Simulation summary

crystal	symmetry	case	functional	remark	harmonic average of the effective mass of holes over crystal directions [m_0]
YAsO4	No. 180	-	r²SCAN	doubtful	3.674
InGaS3	No. 9	-	TASK	doubtful	1.154
ordered NaTa0.5Nb0.5Se1.5Te0.5	No. 8	-	GGA-PBEsol	doubtful	0.780
ordered Ga0.6Al0.4As0.4P0.6	No. 22	-	r²SCAN	-	0.243
MgBi2Te4	R-3m	-	GAM	-	0.394
2H-WTe2	-	2D slab, 2-layer slab	rev-vdW-DF2	-	0.422
CsHBr2	No. 140	-	WC	doubtful	1.097
CuNbO3	No. 148	-	HSE	doubtful	4.487